Relaxed structures from a DFT study of NH2 adsorbed on Ge(110), with one H on each top Ge atom

They can include metastable forms and reference structures, such as a clean host or a free molecule. Learned potentials proposed many of the starting structures, and made any amorphous part.

A slab (Ge60H26N, net moment 1 μB), relaxed in r2SCAN+rVV10 with the first 24 atoms held:
87
Lattice="11.9997 0 0 0 11.3135 0 0 0 27" pbc="T T F"
H 2 0.518 5
H 6 0.518 5
H 10 0.518 5
H 0 3.724 5
H 4 3.724 5
H 8 3.724 5
H 2 6.175 5
H 6 6.175 5
H 10 6.175 5
H 0 9.381 5
H 4 9.381 5
H 8 9.381 5
Ge 2 1.414 6.253
Ge 6 1.414 6.253
Ge 10 1.414 6.253
Ge 0 2.828 6.253
Ge 4 2.828 6.253
Ge 8 2.828 6.253
Ge 2 7.071 6.253
Ge 6 7.071 6.253
Ge 10 7.071 6.253
Ge 0 8.485 6.253
Ge 4 8.485 6.253
Ge 8 8.485 6.253
Ge 1.996 0.001 8.236
Ge 6.004 0.001 8.236
Ge 9.999 0.001 8.234
Ge 4 4.245 8.231
Ge 8.002 4.242 8.234
Ge 11.998 4.242 8.233
Ge 1.998 5.655 8.235
Ge 6.002 5.655 8.235
Ge 10 5.66 8.236
Ge 4 9.912 8.224
Ge 8.001 9.899 8.234
Ge 11.998 9.9 8.233
Ge 1.999 1.422 10.222
Ge 6.001 1.42 10.224
Ge 9.999 1.407 10.232
Ge 4.001 2.83 10.223
Ge 8.007 2.837 10.233
Ge 11.991 2.835 10.232
Ge 2 7.073 10.225
Ge 6 7.074 10.226
Ge 10 7.075 10.23
Ge 0.002 8.489 10.226
Ge 4 8.482 10.212
Ge 7.999 8.489 10.228
Ge 2.004 0.001 12.224
Ge 5.998 0.005 12.231
Ge 3.999 4.244 12.212
Ge 0.002 4.26 12.218
Ge 7.997 4.263 12.22
Ge 2.01 5.668 12.22
Ge 5.986 5.67 12.223
Ge 10.001 5.675 12.231
Ge 0.011 9.898 12.222
Ge 4.002 9.911 12.179
Ge 7.989 9.898 12.225
Ge 10 11.299 12.223
Ge 1.999 1.448 14.187
Ge 6.009 1.446 14.2
Ge 10 1.427 14.18
Ge 4.005 2.826 14.19
Ge 8.01 2.823 14.184
Ge 11.991 2.82 14.184
Ge 10.001 7.122 14.196
Ge 0.032 8.475 14.197
Ge 7.977 8.485 14.207
Ge 1.924 6.934 14.303
Ge 6.095 6.934 14.307
H 4.065 10.118 14.887
H 1.439 5.861 15.308
H 6.564 5.858 15.313
Ge 4.019 7.726 15.33
H 9.999 0.543 15.442
H 1.992 0.552 15.443
H 3.997 3.736 15.435
H 8.03 3.699 15.45
H 10.004 6.219 15.445
H 0.025 9.385 15.442
H 6.012 0.551 15.451
H 11.979 3.694 15.45
H 7.985 9.39 15.451
N 4.168 9.53 15.707
H 3.481 9.832 16.389
H 3.988 7.099 16.737

A slab (Ge60H26N, net moment 1 μB), relaxed in r2SCAN+rVV10 with the first 24 atoms held:
87
Lattice="11.9997 0 0 0 11.3135 0 0 0 27" pbc="T T F"
H 2 0.518 5
H 6 0.518 5
H 10 0.518 5
H 0 3.724 5
H 4 3.724 5
H 8 3.724 5
H 2 6.175 5
H 6 6.175 5
H 10 6.175 5
H 0 9.381 5
H 4 9.381 5
H 8 9.381 5
Ge 2 1.414 6.253
Ge 6 1.414 6.253
Ge 10 1.414 6.253
Ge 0 2.828 6.253
Ge 4 2.828 6.253
Ge 8 2.828 6.253
Ge 2 7.071 6.253
Ge 6 7.071 6.253
Ge 10 7.071 6.253
Ge 0 8.485 6.253
Ge 4 8.485 6.253
Ge 8 8.485 6.253
Ge 1.999 -0.001 8.234
Ge 10.001 -0.001 8.234
Ge 0 4.24 8.235
Ge 3.999 4.244 8.235
Ge 8.002 4.244 8.235
Ge 1.998 5.656 8.233
Ge 6 5.654 8.232
Ge 10.001 5.656 8.233
Ge 0 9.898 8.235
Ge 3.997 9.898 8.236
Ge 8.003 9.898 8.236
Ge 6 11.303 8.225
Ge 2.001 1.411 10.227
Ge 6 1.414 10.216
Ge 9.999 1.411 10.227
Ge 0 2.827 10.229
Ge 4.001 2.824 10.224
Ge 7.999 2.825 10.224
Ge 1.995 7.064 10.231
Ge 6 7.068 10.225
Ge 10.005 7.064 10.232
Ge 0 8.487 10.231
Ge 4 8.48 10.224
Ge 8 8.48 10.224
Ge 0 4.233 12.228
Ge 4.011 4.233 12.22
Ge 7.989 4.232 12.221
Ge 2.004 5.645 12.223
Ge 9.995 5.644 12.223
Ge 6 5.657 12.219
Ge 0 9.908 12.222
Ge 4.007 9.899 12.226
Ge 7.993 9.899 12.226
Ge 2.009 11.31 12.219
Ge 6 11.307 12.193
Ge 9.991 11.311 12.219
Ge 2.018 1.421 14.191
Ge 9.981 1.422 14.192
Ge 0 2.786 14.191
Ge 1.998 7.085 14.189
Ge 6 7.076 14.198
Ge 10.002 7.084 14.19
Ge 0 8.47 14.184
Ge 4.002 8.463 14.193
Ge 7.998 8.463 14.193
Ge 3.924 2.938 14.284
Ge 8.075 2.938 14.287
H 6.002 0.458 15.028
Ge 5.998 2.002 15.156
H 2.013 0.52 15.443
H 9.989 0.52 15.443
H 0.001 3.682 15.445
H 3.549 3.982 15.358
H 8.449 3.985 15.358
H 6 6.168 15.443
H 0 9.36 15.442
H 4 9.361 15.446
H 8 9.361 15.446
H 1.984 6.202 15.451
H 10.016 6.202 15.452
N 5.992 2.57 16.93
H 5.158 2.268 17.424
H 6.792 2.226 17.45

A slab (Ge60H26N, net moment 1 μB), relaxed in r2SCAN+rVV10 with the first 24 atoms held:
87
Lattice="11.9997 0 0 0 11.3135 0 0 0 27" pbc="T T F"
H 2 0.518 5
H 6 0.518 5
H 10 0.518 5
H 0 3.724 5
H 4 3.724 5
H 8 3.724 5
H 2 6.175 5
H 6 6.175 5
H 10 6.175 5
H 0 9.381 5
H 4 9.381 5
H 8 9.381 5
Ge 2 1.414 6.253
Ge 6 1.414 6.253
Ge 10 1.414 6.253
Ge 0 2.828 6.253
Ge 4 2.828 6.253
Ge 8 2.828 6.253
Ge 2 7.071 6.253
Ge 6 7.071 6.253
Ge 10 7.071 6.253
Ge 0 8.485 6.253
Ge 4 8.485 6.253
Ge 8 8.485 6.253
Ge 1.999 0.002 8.234
Ge 6.001 0.002 8.234
Ge -0.001 4.244 8.233
Ge 4 4.243 8.232
Ge 8.001 4.244 8.233
Ge 2.001 5.656 8.233
Ge 6 5.656 8.233
Ge 10 5.656 8.236
Ge 0 9.9 8.231
Ge 4 9.902 8.233
Ge 8 9.9 8.231
Ge 10 11.311 8.233
Ge 1.998 1.416 10.227
Ge 6.002 1.416 10.227
Ge 10 1.417 10.227
Ge 4 2.829 10.224
Ge 8.003 2.834 10.232
Ge 11.997 2.834 10.232
Ge 1.998 7.071 10.224
Ge 6.002 7.071 10.224
Ge 10 7.069 10.229
Ge 4 8.488 10.225
Ge 8.002 8.486 10.22
Ge 11.998 8.486 10.22
Ge 1.997 -0.001 12.218
Ge 6.003 -0.001 12.218
Ge 4 4.245 12.214
Ge 8.013 4.255 12.221
Ge 11.987 4.255 12.221
Ge 2.001 5.657 12.218
Ge 5.999 5.657 12.218
Ge -0.001 9.895 12.213
Ge 4 9.903 12.217
Ge 8.001 9.895 12.213
Ge 10 11.311 12.236
Ge 10 5.689 12.251
Ge 2 1.433 14.186
Ge 6 1.433 14.186
Ge 10 1.405 14.227
Ge 4 2.816 14.183
Ge 8.009 2.805 14.199
Ge 11.991 2.805 14.199
Ge 2.002 7.088 14.187
Ge 5.998 7.088 14.187
Ge 10 7.114 14.248
Ge 0.01 8.481 14.195
Ge 4 8.472 14.187
Ge 7.99 8.481 14.196
H 2.012 0.539 15.442
H 5.988 0.539 15.442
H 0.009 3.711 15.447
H 4 3.711 15.438
H 7.992 3.711 15.447
H 2.007 6.192 15.442
H 5.994 6.192 15.442
H 0.076 9.422 15.412
H 4 9.367 15.442
H 7.924 9.422 15.413
H 10 6.172 15.461
H 10.004 9.715 16.934
N 10.002 8.753 17.255
H 9.189 8.647 17.85
H 10.816 8.645 17.849

A slab (Ge60H26N, net moment 1 μB), relaxed in r2SCAN+rVV10 with the first 24 atoms held:
87
Lattice="11.9997 0 0 0 11.3135 0 0 0 27" pbc="T T F"
H 2 0.518 5
H 6 0.518 5
H 10 0.518 5
H 0 3.724 5
H 4 3.724 5
H 8 3.724 5
H 2 6.175 5
H 6 6.175 5
H 10 6.175 5
H 0 9.381 5
H 4 9.381 5
H 8 9.381 5
Ge 2 1.414 6.253
Ge 6 1.414 6.253
Ge 10 1.414 6.253
Ge 0 2.828 6.253
Ge 4 2.828 6.253
Ge 8 2.828 6.253
Ge 2 7.071 6.253
Ge 6 7.071 6.253
Ge 10 7.071 6.253
Ge 0 8.485 6.253
Ge 4 8.485 6.253
Ge 8 8.485 6.253
Ge 2.001 0 8.234
Ge 9.999 0 8.234
Ge 0 4.243 8.233
Ge 4 4.243 8.233
Ge 8 4.243 8.233
Ge 2 5.656 8.234
Ge 6 5.655 8.233
Ge 10 5.656 8.234
Ge 0 9.901 8.232
Ge 4 9.9 8.232
Ge 8 9.9 8.232
Ge 6 11.312 8.232
Ge 2.001 1.414 10.226
Ge 6 1.413 10.229
Ge 9.999 1.414 10.227
Ge 0 2.829 10.226
Ge 4.002 2.828 10.226
Ge 7.998 2.828 10.226
Ge 2.001 7.072 10.225
Ge 6 7.071 10.225
Ge 9.999 7.073 10.225
Ge 0 8.489 10.226
Ge 4.001 8.488 10.225
Ge 7.999 8.488 10.225
Ge 2.003 0 12.22
Ge 9.996 0 12.221
Ge 0 4.247 12.217
Ge 4.002 4.238 12.22
Ge 7.998 4.24 12.219
Ge 2.001 5.657 12.219
Ge 6 5.653 12.218
Ge 9.999 5.658 12.218
Ge 0 9.905 12.218
Ge 4.008 9.907 12.214
Ge 7.991 9.907 12.214
Ge 6 0.018 12.253
Ge 2.004 1.437 14.188
Ge 9.994 1.439 14.188
Ge 0 2.815 14.186
Ge 4.022 2.8 14.199
Ge 7.978 2.804 14.198
Ge 2 7.089 14.189
Ge 6 7.088 14.186
Ge 10 7.089 14.189
Ge 0 8.473 14.188
Ge 4 8.473 14.183
Ge 7.999 8.474 14.184
Ge 6.003 1.381 14.309
H 1.99 0.538 15.442
H 10.006 0.542 15.444
H 0 3.712 15.441
H 3.973 3.726 15.437
H 8.022 3.723 15.44
H 1.999 6.195 15.446
H 6 6.193 15.443
H 10.001 6.196 15.446
H 0.001 9.367 15.445
H 4.006 9.372 15.438
H 7.994 9.373 15.438
N 6.058 1.749 17.153
H 5.523 2.579 17.381
H 7.001 1.884 17.497
H 5.652 0.967 17.651

A slab (Ge60H26N, net moment 1 μB), relaxed in r2SCAN+rVV10 with the first 24 atoms held:
87
Lattice="11.9997 0 0 0 11.3135 0 0 0 27" pbc="T T F"
H 2 0.518 5
H 6 0.518 5
H 10 0.518 5
H 0 3.724 5
H 4 3.724 5
H 8 3.724 5
H 2 6.175 5
H 6 6.175 5
H 10 6.175 5
H 0 9.381 5
H 4 9.381 5
H 8 9.381 5
Ge 2 1.414 6.253
Ge 6 1.414 6.253
Ge 10 1.414 6.253
Ge 0 2.828 6.253
Ge 4 2.828 6.253
Ge 8 2.828 6.253
Ge 2 7.071 6.253
Ge 6 7.071 6.253
Ge 10 7.071 6.253
Ge 0 8.485 6.253
Ge 4 8.485 6.253
Ge 8 8.485 6.253
Ge 0 4.243 8.233
Ge 4 4.244 8.233
Ge 8 4.243 8.234
Ge 2 5.656 8.234
Ge 6 5.657 8.234
Ge 10 5.656 8.233
Ge 0.001 9.899 8.233
Ge 4 9.9 8.232
Ge 7.999 9.899 8.234
Ge 2.001 11.312 8.232
Ge 5.999 11.312 8.232
Ge 10 11.31 8.232
Ge 2.002 1.412 10.225
Ge 6 1.411 10.225
Ge 10 1.41 10.224
Ge 0.001 2.826 10.224
Ge 4.001 2.829 10.225
Ge 8 2.826 10.224
Ge 2.002 7.07 10.228
Ge 5.998 7.07 10.23
Ge 9.998 7.07 10.225
Ge 0 8.484 10.225
Ge 3.999 8.485 10.229
Ge 7.999 8.485 10.227
Ge 0 4.244 12.216
Ge 4 4.248 12.218
Ge 7.999 4.24 12.219
Ge 2.001 5.661 12.224
Ge 5.999 5.661 12.226
Ge 9.999 5.652 12.216
Ge 0.002 9.9 12.217
Ge 4.002 9.883 12.248
Ge 7.998 9.898 12.221
Ge 2.008 11.305 12.213
Ge 5.994 11.306 12.215
Ge 9.999 11.309 12.217
Ge 1.998 1.433 14.176
Ge 5.999 1.425 14.184
Ge 10 1.425 14.188
Ge 4.001 2.814 14.187
Ge 8 2.809 14.192
Ge 11.996 2.814 14.187
Ge 2.029 7.101 14.199
Ge 5.982 7.102 14.207
Ge 9.999 7.083 14.186
Ge 0.007 8.457 14.18
Ge 7.998 8.464 14.191
Ge 4 8.528 14.291
H 1.996 0.54 15.437
H 5.99 0.525 15.439
H 10.005 0.53 15.444
H -0.001 3.706 15.444
H 3.998 3.704 15.445
H 8.001 3.702 15.448
H 1.986 6.192 15.446
H 6.024 6.183 15.447
H 10.004 6.187 15.441
H 8.018 9.366 15.442
H 11.981 9.364 15.433
H 1.983 9.666 16.76
N 2.952 9.408 16.906
H 3.458 10.248 17.159
H 2.992 8.768 17.69
